DFT results

Task: estimate the DFT (LDA) result for NbRh3 (Pm-3m).
Answer: DOS within ~0.2 eV of EF 0.579 states/eV per atom and average electron speed at the Fermi level 5.176 10⁵ m/s

Q: What does DFT-r2SCAN give for a substitutional Sr impurity at the La site in Mg9LaY2 (R-3m) (1/4 substitution)?
A: The substitution energy E_sub is 0.2 eV.

Q: What does PET-MAD-S 1.6 (machine-learned potential) give for Hf7ZrSi8 (Cm)?
A: The Voigt–Reuss–Hill shear modulus is 89.95 GPa, the Hill-averaged Young's modulus is 221.9 GPa, the maximum zone-centre vibrational frequency of the computational cell is 420.6 cm-1, the ΔE_mix vs. Pnma HfSi and Pnma ZrSi is 1.792 meV/atom, the Voigt-Reuss-Hill Poisson ratio ν_VRH is 0.234 and the aggregate compressional wave velocity VP is 5.207 km/s.

Q: What does PET-MAD-S 1.6+D3(BJ) (machine-learned potential) give for a CsHg2InSe4(001) slab (I222) (slab thickness = 13.8 Å)?
A: The surface energy γ is 0.2 J m⁻².

Task: estimate the DFT-PBEsol result for Mg2ZnHgSSe3 (Pm).
Answer: E_form -0.8 eV/atom

Task: estimate the DFT-PBEsol result for TaMn4Rh (F-43m) (remark: doubtful: the average over energy may be far from the value at the Fermi level itself, and can even change the other way).
Answer: DOS within ~0.4 eV of EF 1.304 states/eV per atom

Q: What does PET-MAD-S 1.6 (machine-learned potential) give for the (100) surface of bismuth fluoride (BiF3) (Cmcm) (slab thickness = 9.5 Å)?
A: The surface energy γ is 0.6 J m⁻².

Task: estimate the DFT-r2SCAN result for a CdHg4Se2Te3(100) slab (I-4m2) (slab thickness = 9.0 Å).
Answer: conduction band minimum below the vacuum level 4.5 eV

Q: What does rev-vdW-DF2 give for the (100) surface of SrAuZnSi2 (I-4m2) (8.5 Å film) (remark: doubtful: it includes the strain energy of another functional's geometry)?
A: The surface energy γ is 1.1 J m⁻².

Task: estimate the DFT-r2SCAN result for Ta2W3S8Se2 (Cm).
Answer: theoretical energy band gap 0.0 eV

Task: estimate the DFT-HSE06 result for a Mn2HfWO8(010) slab (Cmmm) (slab thickness = 10.5 Å) (remark: not the ground state).
Answer: max. atomic spin moment ms 3.531 μB

Q: What does PBEsol+DMFT give for Mn3Co8Si5 (Pm-3m)?
A: The maximum long-time d-shell magnetic moment in the paramagnetic phase is 3.334 μB and the largest equal-time local magnetic moment of any d shell is 3.524 μB.

Q: What does r²SCAN+D3(BJ)-ATM give for the neutral Sb vacancy (site 2 of 2) in CsRbLi4Sb2 (Pmm2) (32-atom simulation cell) (remark: doubtful: the moment doesn't fit the electron count, so bands are partly filled on this k-mesh)?
A: The theoretical maximum gap around the Fermi energy is 0.416 eV and the theoretical energy gap between occupied and unoccupied states is 0.000 eV.

Task: estimate the DFT-PBEsol result for WAl12 (Im-3).
Answer: DOS within ~0.4 eV of EF 0.343 states/eV per atom

Task: estimate the DFT (LDA) result for In3Ga3PAs5 (R3).
Answer: R(589 nm) 39.50 %, real refractive index (589 nm) 4.264, optical extinction coefficient at a wavelength of 589 nm 0.695, real refractive index (193 nm) 1.043 and optical extinction coefficient at a wavelength of 193 nm 2.481

Q: What does DFT (LDA) give for a MgRh4Se8(001) slab (F-43m) (slab thickness = 10.4 Å)?
A: The DOS within ~0.2 eV of EF is 0.606 states/eV per atom.

Q: What does DFT-HSE06 give for a neutral N-on-Ga antisite in Zr10Ga6N (P-31m) (34-atom cell)?
A: The DOS within ~0.4 eV of EF is 0.563 states/eV per atom.

Task: estimate the vdW-DF2 result for a substitutional Hf impurity at the Ti site in dizinc titanate (Zn2TiO4) (P4322) (1/4 substitution) (remark: doubtful: it includes the strain energy of another functional's geometry).
Answer: substitution energy E_sub -1.2 eV

Q: What does DFT-HSE06 give for Lu3NiGa2InGe2 (Amm2) (remark: doubtful: it includes the strain energy of another functional's geometry)?
A: The ΔE_mix vs. P-62m Lu3NiGa2Ge3 and P-62m Lu3NiGa2In3 is 8.787 meV/atom.

Q: What does vdW-DF2 give for a Cu3ZnAl2(001) slab (Imma) (slab thickness = 6.3 Å) (remark: doubtful)?
A: The DOS within ~0.2 eV of EF is 0.256 states/eV per atom.

Task: estimate the DFT-r2SCAN result for NiCd3 (Pm-3m).
Answer: DOS within ~0.2 eV of EF 0.411 states/eV per atom and average electron speed at the Fermi level 8.741 10⁵ m/s

Task: estimate the HSE03 result for a substitutional Pt impurity at the Pd site (5-fold site) in La2Pd3ZnSn4 (C222) (1/9 substitution).
Answer: DOS within ~0.4 eV of EF 0.360 states/eV per atom

Task: estimate the SCAN+rVV10 result for ZnSnPSb (I212121).
Answer: theoretical energy gap between occupied and unoccupied states 0.072 eV

Q: What does r²SCAN+D3(BJ) give for NaLiZnO2 (C2/m)?
A: The E_form is -1.7 eV/atom.

Task: estimate the DFT-r2SCAN result for a neutral Y vacancy in YAlSi2 (P-3m1) (32-atom cell).
Answer: mean outward NN displacement Δr around the defect -0.035 Å and maximum atomic displacement in the host lattice 0.137 Å

Task: estimate the DFT-r2SCAN result for Y2HfPt3Si4 (P-4m2).
Answer: a-axis length 4.135 Å and lattice constant c 10.56 Å

Q: What does SOGGA give for a substitutional Lu impurity at the Ho site in Ho2CN2O2 (P-3m1) (1/8 substitution) (remark: doubtful: it includes the strain energy of another functional's geometry)?
A: The substitution energy E_sub is -0.4 eV.

Task: estimate the DFT-r2SCAN result for PtNi6Zn2 (C2/m).
Answer: DOS within ~0.2 eV of EF 0.843 states/eV per atom, spin polarization near EF -54.23 % and max. atomic spin moment ms 0.625 μB

Q: What does HISS give for Ir3PtGa4 (P4/mmm)?
A: The DOS within ~0.2 eV of EF is 0.153 states/eV per atom.

Task: estimate the DFT-r2SCAN result for a substitutional Au impurity at the vanadium site in magnesium orthovanadate (Mg3V2O8) (Cmce) (1/4 substitution) (remark: doubtful: the moment doesn't fit the electron count, so bands are partly filled on this k-mesh).
Answer: M_tot per cell 1.5 μB and max. atomic spin moment ms 0.391 μB

Task: estimate the N12 result for TaAgPdCu (P4/nmm) (remark: doubtful).
Answer: ΔE_mix vs. P4/mmm TaAg2Cu and P4/mmm TaPd2Cu 1.649 meV/atom

Task: estimate the DFT-r2SCAN result for the neutral O vacancy in kapellasite (H6Cu3ZnO6Cl2) (36-atom simulation cell).
Answer: M_tot per cell 4 μB and max. atomic spin moment ms 0.704 μB